We ran LDA on Bi/Sc co-doped CaTiO₃ perovskite (2 Bi replacing Ca and 2 Sc replacing Ti per 8 f.u.) (one SQS supercell relaxed to zero stress, P1 symmetry, a_pc ≤ b_pc ≤ c_pc, monodomain, fixed-strain response at T = 0 K) (remark: the same calculation in r2SCAN+rVV10 missed its lab check; the perovskite cell's tilts and polarity may come from its cation order; the cell is polar, so this may be a frozen ferroelectric's response; r2SCAN+rVV10 overestimates undoped CaTiO3's permittivity) and found that its smallest principal component of the static permittivity tensor is 75.2, its median eigenvalue of the static permittivity tensor ε_s is 94.4 and its max. principal static k-value is 127.